| formula | space group | functional | formation energy from the elements [eV per atom] |
|---|---|---|---|
| BiTa₃K₃CsO₁₂ | No. 166 | MACE-MPA-0 (machine-learned potential) | -2.35 |
| In₂PAs | No. 187 | PET-MAD-S 1.6 (machine-learned potential) | -0.04 |